Simulation summary

Compound; Symmetry; Functional; Occupation n_5s per Sb atom; Occupied Sb 5s band center relative to the Fermi level [eV]; Occupation n_5p per Sb atom; Occupied Sb 5p band center relative to the Fermi level [eV]
Ni₆GaSb; P4/mmm; r²SCAN; 1.6; -10.92; 3.5; -5.49